Simulation summary

Formula	System	Theory	Remark	Effective Hubbard correlation energy U of the defect [eV]
interstitial O in amorphous InGaZnO4	at a site where it rests at charge 0 as a peroxide ion, with O bonded to Ga at 1.98 Å, Zn at 2.23 Å, In at 2.25 Å, and O bonded to Ga at 1.97 Å, Zn at 2.43 Å	hybrid DFT (HSE06)	a learned potential made the glass; not checked against measurements, and a related check on crystals missed; a single hole may be bound too weakly; one site in one model	-0.24